DFT results

According to r2SCAN+rVV10, ordered LaTe0.75S0.25 (11-20) (R-3m, no. 166) (t_film = 8.7 Å) has a vacuum work function of 2.69 eV. At the AM05 level, MoNbTaP3 (010) (Cm, no. 8) (t_film = 4.9 Å) shows a vacuum work function of 4.16 eV. At the r2SCAN+rVV10 level, GaNiFeNb (100) (I-4m2, no. 119) (t_film = 3.8 Å) shows a vacuum work function of 4.08 eV. At the rMS-RPBEl level, the (10-11) surface of PdCu2Sn4 (R-3m) (11.0 Å film) shows a vacuum work function of 4.16 eV. According to BEEF-vdW, a thin (010)-oriented layer of SnIn5Au3 (thickness ≈ 14 Å, indexed as {110} in the underlying cubic cell, Sb substituted for the outermost In) has a vacuum work function of 4.49 eV. At the r2SCAN+SOC level, Mo2WNb (110) (F-43m, no. 216) (t_film = 6.7 Å) shows a vacuum work function of 4.69 eV. According to r2SCAN+SOC, a nanosheet of ordered Hf0.5Ti0.5TaSe4 (Cm, no. 8) (1 layer thick) has a vacuum work function of 5.05 eV. According to r2SCAN+rVV10, NiTaP (100) (Pnma, no. 62) (t_film = 6.0 Å) has a vacuum work function of 5.03 eV. According to HSE06, Al4CuNi2Pt (110) (P4mm, no. 99) (t_film = 8.2 Å) has a vacuum work function of 4.80 eV. At the LDA level, AlScGe (100) (C2/m, no. 12) (t_film = 4.1 Å) shows a vacuum work function of 3.69 eV. As measured, WO2 (P21/c) has a work function of 4.95 eV. According to PBEsol, rutile tungsten dioxide (101) (t_film = 9.4 Å) has a vacuum work function of 3.89 eV. At the HSE06 level, AlGa4In (100) (C2/m, no. 12) (t_film = 6.8 Å) shows a vacuum work function of 4.21 eV.